Formula; Symmetry; Case; Functional; Remark; Result
GeTiN₂O; I4mm, tetragonal; -; AM05; without LO-TO splitting; maximum zone-center phonon frequency (no LO-TO splitting) 869 cm^-1
RuV₅; Cmmm, orthorhombic; ε_biax = +0.75% in the (100) plane; r²SCAN; -; "lattice constant a 4.190 angstrom; length of lattice vector b 9.012 angstrom; c-axis length 4.198 angstrom; mass density 7.453 g/cc; average nearest-neighbor distance ⟨dNN⟩ 2.563 angstrom; shortest bond length from V to its first coordination sphere 2.562 angstrom"
W₂CrV₃; Amm2, orthorhombic; -; SevenNet-0 (machine-learned potential); -; "largest normal-mode wavenumber at the simulation cell's Brillouin-zone center 208.2 cm^-1; V₂W–Cr₂W mixing energy (I4/mmm endmembers as reference) -18.00 meV/atom"
InAl₂GaAsBi₃; Pm, monoclinic; under an applied pressure of 2 GPa; PET-MAD-S 1.6 (machine-learned potential); -; average volume per atom 29.9 Å3/atom
IrLaBa; P3m1, trigonal; -; LDA+SOC; -; "DOS within ~0.2 eV of EF 0.540 states/eV per atom; average Fermi velocity 3.593 10⁵ m/s"
LaAgN; P4/nmm; -; HISS; -; calculated band-gap energy 0.00 eV
CsBr; P6₃/mmc, hexagonal; P63/mmc starting geometry; PET-OMAD-S (machine-learned potential); -; average volume per atom 45.9 Å3/atom
InZrY₂O; P4/mmm, tetragonal; -; HSE06; doubtful: it includes the strain energy of another functional's geometry; formation energy per atom -1.36 eV per atom
ZnIrSr₂; R3m, rhombohedral; -; optB86b-vdW; -; average volume per atom 31.6 Å3/atom
ZrNa₂Cs₂S₃Se; P1, triclinic; -; PBEsol; doubtful; directionally averaged hole effective mass (harmonic mean) 4.596 m0
Sn₂NaCsSb₂; P3̄m1, trigonal; -; r²SCAN; doubtful; minimum optical phonon frequency ω_min at the Γ point (imaginary modes negative) -91.80 cm^-1
TiMoS4; R3m; -; GFN1-xTB (tight binding); doubtful: it relaxed to a cell whose proportions differ from the given one's by over 8%; average volume per atom 17.5 Å3/atom
Sn₃Ge₃Se₂Te₄; Cm, monoclinic; under an applied pressure of 3 GPa; HSE06; -; calculated minimum direct band gap 0.410 eV
Cs2Sr2PBi; P4mm; +3% biaxial strain in the (100) plane, other dimensions held; WC; -; calculated band-gap energy 0.70 eV
Hf3ZrO8; P2/m; -; PET-OMat-S (machine-learned potential); -; average volume per atom 12.8 Å3/atom
AlHf₄B₂Te; P6̄m2, hexagonal; -; LAK; -; formation energy per atom -0.54 eV per atom
GaIn₃P₃Sb; Pmm2, orthorhombic; -; HSE06; -; me* 0.07 m0
Ga₂Ti₄VTa; I4/mmm, tetragonal; ε_biax = +2% in the (001) plane; PBEsol; without LO-TO splitting; maximum zone-center phonon frequency (no LO-TO splitting) 277 cm^-1
Co₂YMg₂; I4/mmm, tetragonal; -; AM05; -; net magnetization 0.10 μB per atom
HgCd4STe4; R3m; -; PBEsol; -; "c44 12.37 GPa; νH 0.354; longitudinal sound speed in the polycrystalline material 3.187 km s⁻¹; transverse sound velocity vt of the polycrystalline aggregate 1.517 km s⁻¹; elastic-constant Debye temperature TD 159.6 K"
Ca4Ga2Al; R-3m; -; LDA; -; formation energy per atom -0.33 eV per atom
Y₂Se₃; C2/m, monoclinic; -; ωB97X; -; calculated band-gap energy 6.43 eV
Sc3In3Sn2GeAl3; P-1; -; PET-OMat-S (machine-learned potential); -; "transverse sound velocity vt of the polycrystalline aggregate 2.064 km s⁻¹; elastic-constant Debye temperature TD 249.8 K"
RbCs₃N₆I₂; P4, tetragonal; -; rMS-RPBEl; -; Rb₂N₃I–Cs₂N₃I mixing energy (P4/mbm endmembers as reference) 1.919 meV/atom